Simulation summary

Calculations on CeY$_2$PuSe$_4$ (P2/m) with r²SCAN yield a volume of 25.3 Å³ per atom.